First-principles data

Na2CaMg3Al2S8 (P1) by r²SCAN => static ε_r 6.4
Si17C18 (Cm) by r²SCAN => static ε_r 9.9
HgBe4Te5 (I-4) by HSEsol => static ε_r 9.6
Sc4Hf3O12 (P-1) by r²SCAN => static ε_r 23.6